Crystal  Symmetry  Theory  Energy of mixing from CdS and CdTe in the F-43m structure [meV/atom]
Cd4Te3S  P-43m  Stillinger-Weber (force field)  23.63